{"compound": "magnesium germanium nitride", "space_group": "R3m", "method": "DFT-LDA", "remark": "without LO-TO splitting", "highest-frequency Γ mode without LO–TO splitting [1/cm]": 839}